Simulation summary

W5V2C2N5 [P3m1]; PBEsol; average DOS within approximately ±0.4 eV of the Fermi level 0.321 states/eV per atom